When Ca₄TaNbN₆ (C2, no. 5) is calculated with HSE06, the frequency of the lowest Γ-point optical mode (negative values denote imaginary frequencies) is 68.59 cm-1.

When Ba₂Ca₂Au₄As₃P (Cm, no. 8) is calculated with r²SCAN, the cell volume per atom is 24.4 Å³/atom.

When Au5Al (P-62m) is calculated with r²SCAN, the crystal density is 16.45 g/cm³, the mean distance to the closest neighbouring atom is 2.836 Å, the lattice parameter a is 5.032 Å, the c is 4.658 Å and the average Au-site bond length (12 nearest neighbors) is 2.892 Å.

We ran r²SCAN-L on Sc₄Zr₂ZnGaC₂ (I4/mmm, no. 139) and found that its density of states within about 0.4 eV of the Fermi energy is 0.387 states/eV per atom.

When Ba₂Sr₃LaCa₆ (I4mm, no. 107) is calculated with PBEsol, the incompressibility is 15 GPa.

When CsScS₂ (R3̄m, no. 166) is calculated with WC, the effective mass of electrons is 0.53 m₀.

We ran optB88-vdW on Sb₂Al₃P₅ (I4̄m2, no. 119) (at 3 GPa) and found that its calculated VBM–CBM gap is 0.00 eV.

When TiGaSi (Cmcm, no. 63) is calculated with r²SCAN-L, the density of states within about 0.2 eV of the Fermi energy is 0.524 states/eV per atom.

We ran GFN1-xTB (tight binding) on omega-Ti (uniaxial strain ε = -1.5% along [0001]) and found that its frequency of the lowest Γ-point optical mode (negative values denote imaginary frequencies) is -54.20 cm-1.

We ran r²SCAN+rVV10 on V₂Co₃Ni (Cmmm, no. 65) (at 5 GPa) and found that its density of states within about 0.2 eV of the Fermi energy is 1.088 states/eV per atom.

We ran v2-sregTM on TiVI₆ (P3̄1m, no. 162) (same cell size and shape as ZrVI₆) (remark: doubtful: the gap is so narrow that the bands may be crossed or inverted) and found that its calculated VBM–CBM gap is 0.03 eV.

When IrCo7 (Fm-3m) (on the lattice of IrRh7) is calculated with r²SCAN, the magnetic moment is 1.87 μ_B/atom.

We ran PET-OMAD-S (machine-learned potential) on Si₂SnGe (Cc, no. 9) and found that its cell volume per atom is 23.8 Å³/atom.

We ran PBEsol on W₂CoNi (Pmm2, no. 25) (same cell size and shape as W₂RuNi) (remark: without LO-TO splitting) and found that its maximum zone-center phonon frequency (no LO-TO splitting) is 222 cm-1.

We ran r²SCAN on ScCoIr2B2 (Cccm) (+2% biaxial strain in the (010) plane) and found that its lattice parameter a is 5.288 Å, its b is 9.109 Å, its c is 6.134 Å, its crystal density is 11.46 g/cm³, its mean distance to the closest neighbouring atom is 2.290 Å and its smallest first-neighbour distance of scandium is 2.973 Å.

When Ba₄N₂FI (R3̄m, no. 166) (same cell size and shape as Ba₄N₂FBr) is calculated with PBEsol0, the calculated VBM–CBM gap is 2.36 eV.